Simulation summary

[PBEsol] amorphous SiO2 surface carrying 4.1 × 10¹⁴ OH/cm², band of the Si-O stretch of O bonded to Hf and Si (mixed with the symmetric Hf-O stretch of O bonded to Hf and Si; the higher in wavenumber of 2 such; one mode per cell) at the reacting site after the step O-H* + O-HfI3* → (O)2HfI2* + HI (earlier: HfI4 binds at O-H and loses I as HI), 1.5 nm² surface cell (remark: not checked against measurements; one small patch, and a learned potential made the glass; the product may have lower forms; rough, from few k-points): infrared band strength per cell, summed over the two in-plane axes = 290 km/mol